First-principles data

Y2CN2O2 in P-3m1, (11-20) surface, 5.5 Å film; MVS; electron affinity (EA): 1.1 eV
SnGe₅(001) slab in P2₁/m, hydrogen-terminated film, 10.1 Å thick; DFT (r2SCAN); electron affinity (EA): 4.3 eV
KInS(001) slab in Cmcm, 15.0 Å thick; DFT (r2SCAN); electron affinity (EA): 2.8 eV
Ga₆Te₄SeS, neutral antisite S on the Te sublattice (site 4 of 4) in a sheet, calculated in a cell of 60 atoms; HISS (remark: doubtful); electron affinity (EA): 3.5 eV
InGaTe₂ in P3̄m1, free-standing 2D crystal, 2L; rVV10; electron affinity (EA): 4.5 eV
HgI₂, neutral Hg monovacancy in a sheet, calculated in a cell of 24 atoms; DFT-PBEsol (remark: doubtful); electron affinity (EA): 4.7 eV
LaYCu₂O₄(112̄0) slab in P3̄m1, 9.2 Å thick; vdW-DF3-opt2; electron affinity (EA): 2.1 eV
Hg₂Zn₂SeTe₃(112̄0) slab in P3m1, 10.9 Å thick; EV93; electron affinity (EA): 3.7 eV
Sn2S3, sheet; TPSS; electron affinity (EA): 4.5 eV
W₂Mo₃S₂Se₈ in Cm, free-standing 2D crystal, 2L; rVV10 (remark: doubtful); electron affinity (EA): 4.1 eV
Sr₂LuBiO₆(010) slab in P2₁/c, 11.9 Å thick; optB88-vdW; electron affinity (EA): 4.5 eV
RbMgAgTe2, (100) film, about 9 Å thick, with Se for the outermost Te; PBEsol+D3; electron affinity (EA): 2.9 eV